Computed values

Calculations on the reaction NH3 → NH2* + H* on pristine Mo(110) (supercell area of 1.12 nm²) with rev-vdW-DF2//r²SCAN+rVV10 (remark: not checked against measurements) yield a reaction energy (from the separated reactants to the adsorbed products, with the surface annealed) of -1.98 eV.